Calculated properties

Within r2SCAN+rVV10, a surface Hf atom (bonded to 6 O, and to O of the adsorbate; 1.9 Å below the adsorbate-free surface's top heavy atom; one of 2 alike) beside intact adsorbed 2,2,6,6-tetramethyl-3,5-heptanedione (enol) on hydroxylated (-111) face of monoclinic-phase HfO2 bearing 2.3 terminal and 2.3 bridging OH groups per square nanometer (coverage 0.57 × 10¹⁴ cm⁻²) (remark: at best metastable, as a reacted form is lower) is found to have a shortest bond length Hf-O of 1.99 Å, a longest bond length Hf-O of 2.25 Å and a bond length Hf-O (to the adsorbate) of 2.63 Å.